Calculated properties

Q: What does DFT-PBEsol give for β-germanium nitride (space group P63/m)?
A: The average volume per atom is 12.4 A^3/atom.

Q: What does DFT-PBE give for Sm3Cr4Ge2Si2 (space group Immm)?
A: The formation enthalpy is -0.41 eV per atom.

Task: estimate the DFT-PBEsol result for CsKAgInCl6 (space group P42/mmc) (remark: doubtful).
Answer: hole effective mass (harmonic mean over directions) 0.642 m_e

Task: estimate the DFT (r2SCAN) result for lanarkite-type dilead molybdate (under uniaxial strain of +1% in the [010] direction) (remark: doubtful).
Answer: effective mass of electrons 1.08 m_e